Computed values

Formula & Space group & Case & Functional & Remark & Result \\
\hline
monoclinic NbLaBa$_{2}$O$_{6}$ & C2/m & $\mathrm{Ba_{La}}$, in the growth that favours it most & r2SCAN with HSE06 band edges & - & defect formation energy at the valence band maximum (q = -1) 2.40 eV \\
orthorhombic TiSrO$_{3}$ & Imma & $\mathrm{Cl_{O}}$, site 8g at 0.25 0.51 0.25, in the growth that favours it most & r2SCAN with HSE06 band edges & further charges may be stable; By its imaginary polar vibration the perfect crystal would distort at 0 K, and these numbers are for the undistorted form & defect formation energy at the valence band maximum (q = +1) -0.88 eV \\
rhombohedral Y$_{6}$SeO$_{12}$ & R$\bar{3}$ & $\mathrm{C_{O}}$, site 18f at 0.03 0.23 0.4, in equilibrium with the phases into which the crystal would decompose & r2SCAN with HSE06 band edges & further charges may be stable & defect formation energy at the valence band maximum (q = +4) 1.68 eV \\
orthorhombic Ta$_{3}$N$_{5}$ & Cmcm & $\mathrm{Ta_{i}}$, in equilibrium with the phases into which the crystal would decompose & r2SCAN with HSE06 band edges & - & defect formation energy at the valence band maximum (q = +1) 0.27 eV \\
hexagonal MgKP$_{3}$O$_{9}$ & P$\bar{6}$c2 & $\mathrm{C_{O}}$, site 12l at 0.07 0.41 0.12, in the growth that favours it most & r2SCAN with HSE06 band edges & - & defect formation energy at the valence band maximum (q = +3) 0.35 eV \\
K3Ag3As2 & R-3m & Mn on Ag's site, in the growth that favours it most & r2SCAN+rVV10 with HSE06 band edges & - & defect formation energy at the valence band maximum (q = +1) 0.26 eV; defect formation energy at the valence band maximum (q = 0) 1.15 eV \\
kotoite-type Mg$_{3}$B$_{2}$O$_{6}$ & - & $\mathrm{C_{O}}$, site 4g at 0.25 0.68 0, in the growth that favours it most & r2SCAN with HSE06 band edges & further charges may be stable & defect formation energy at the valence band maximum (q = +2) 0.04 eV \\
tetragonal Zn$_{2}$K$_{3}$F$_{7}$ & I4/mmm & $\mathrm{K_{i}}$, in the growth that favours it most & r2SCAN with HSE06 band edges & - & defect formation energy at the valence band maximum (q = +1) -2.39 eV \\
scheelite SrWO4 & I41/a & Nb on W's site, in the growth that favours it most & r2SCAN with HSE06 band edges & further charges may be stable & defect formation energy at the valence band maximum (q = 0) 1.73 eV; defect formation energy at the valence band maximum (q = -1) 3.51 eV \\
orthorhombic AlIn$_{2}$N$_{3}$ & Cmc2$_{1}$ & $\mathrm{Eu_{In}}$, in equilibrium with the phases into which the crystal would decompose & r2SCAN with HSE06 band edges & further charges may be stable & defect formation energy at the valence band maximum (q = 0) 1.01 eV \\
cubic ordered In$_{1.5}$Ga$_{0.5}$O$_{3}$ & Ia$\bar{3}$ & $\mathrm{Ga_{i}}$, in the growth that favours it most & r2SCAN with HSE06 band edges & further charges may be stable & defect formation energy at the valence band maximum (q = +2) -2.08 eV; defect formation energy at the valence band maximum (q = +1) 0.57 eV \\
rhombohedral LaOF & R$\bar{3}$m & $\mathrm{F_{O}}$, in the growth that favours it most & r2SCAN with HSE06 band edges & - & defect formation energy at the valence band maximum (q = +1) -4.59 eV \\
monoclinic TaOI$_{2}$ & C2/m & $\mathrm{Cl_{O}}$, in equilibrium with the phases into which the crystal would decompose & r2SCAN+rVV10 with HSE06 band edges & further charges may be stable & defect formation energy at the valence band maximum (q = +1) 0.84 eV \\
orthorhombic BaSbO$_{4}$B & Pnma & $\mathrm{La_{Ba}}$, in the growth that favours it most & r2SCAN with HSE06 band edges & - & defect formation energy at the valence band maximum (q = +1) -1.87 eV; defect formation energy at the valence band maximum (q = 0) 1.96 eV; defect formation energy at the valence band maximum (q = -1) 5.42 eV \\
TiSiO4 & F-43m & Al on Ti's site, in the growth that favours it most & r2SCAN with HSE06 band edges & further charges may be stable & defect formation energy at the valence band maximum (q = 0) 1.36 eV \\
rhombohedral ordered LiTa$_{0.75}$Nb$_{0.25}$O$_{3}$ & R3 & $\mathrm{Ti_{Nb}}$, in the growth that favours it most & r2SCAN with HSE06 band edges & - & defect formation energy at the valence band maximum (q = -1) 2.99 eV \\
monoclinic Hg$_{2}$SrO$_{2}$Cl$_{2}$ & P2$_{1}$/c & $\mathrm{F_{O}}$, site 4e at 0.33 0.08 1.0, in equilibrium with the phases into which the crystal would decompose & r2SCAN with HSE06 band edges & - & defect formation energy at the valence band maximum (q = +1) -0.55 eV \\
hexagonal Ba$_{3}$BO$_{3}$As & P6$_{3}$/mmc & $\mathrm{H_{i}}$, in the growth that favours it most & r2SCAN with HSE06 band edges & - & defect formation energy at the valence band maximum (q = +1) 0.16 eV \\
B-Ta2O5 & C2/c & interstitial Cr, in the growth that favours it most & r2SCAN with HSE06 band edges & - & defect formation energy at the valence band maximum (q = +4) -11.93 eV; defect formation energy at the valence band maximum (q = +3) -10.55 eV; defect formation energy at the valence band maximum (q = +2) -6.64 eV; defect formation energy at the valence band maximum (q = +1) -2.61 eV; defect formation energy at the valence band maximum (q = 0) 1.68 eV \\
tetragonal TaGaSr$_{2}$O$_{6}$ & I4/m & $\mathrm{W_{Ta}}$, in the growth that favours it most & r2SCAN with HSE06 band edges & further charges may be stable & defect formation energy at the valence band maximum (q = +1) -3.35 eV; defect formation energy at the valence band maximum (q = 0) 0.71 eV; defect formation energy at the valence band maximum (q = -1) 5.20 eV; defect formation energy at the valence band maximum (q = -2) 10.69 eV; defect formation energy at the valence band maximum (q = -3) 17.07 eV \\
Ba$_{2}$Y$_{2}$O$_{5}$ & C2/m & Mn dopant on an Y site, in the growth that favours it most & r2SCAN with HSE06 band edges & further charges may be stable & defect formation energy at the valence band maximum (q = +2) -1.13 eV; defect formation energy at the valence band maximum (q = +1) 0.03 eV; defect formation energy at the valence band maximum (q = 0) 1.89 eV \\
orthorhombic perovskite ZrCaO$_{3}$ & - & $\mathrm{O_{i}}$, in the growth that favours it most & r2SCAN with HSE06 band edges & - & defect formation energy at the valence band maximum (q = +4) 0.89 eV; defect formation energy at the valence band maximum (q = +3) -0.11 eV; defect formation energy at the valence band maximum (q = +2) 0.51 eV \\
KNb3O8 & Cmcm & Cl on O's site, site 8f at 0 0.43 0.56, in the growth that favours it most & r2SCAN with HSE06 band edges & further charges may be stable & defect formation energy at the valence band maximum (q = +1) -2.40 eV; defect formation energy at the valence band maximum (q = 0) 1.21 eV \\
monoclinic WO$_{8}$P$_{2}$ & C2/m & $\mathrm{Sb_{W}}$, in the growth that favours it most & r2SCAN+rVV10 with HSE06 band edges & - & defect formation energy at the valence band maximum (q = 0) 2.33 eV; defect formation energy at the valence band maximum (q = -1) 4.70 eV \\